Calculated properties

At the PBE+D3 level, the (110) surface of LaO (space group Fm-3m) (10.8 Å film) (remark: doubtful: it includes the strain energy of another functional's geometry) shows a surface energy per unit area of 1.63 J/m². According to r2SCAN meta-GGA, a neutral Se vacancy in Ag2InGaSe4 (space group I-4) (32-atom cell, from the pure elements) (remark: doubtful: it includes the strain energy of another functional's geometry) has a formation energy E_f of 2.23 eV. According to DFT (PBEsol), the Sn(100) surface (space group Imma) (8.6 Å thick film) (remark: doubtful: the k-mesh, or the interpolation on it, may be too coarse) has a DOS near EF (about ±0.2 eV) of 0.599 states/eV per atom. At the r2SCAN meta-GGA level, rock salt GeC (space group Fm-3m) shows a V/N of 10.3 Å³/atom.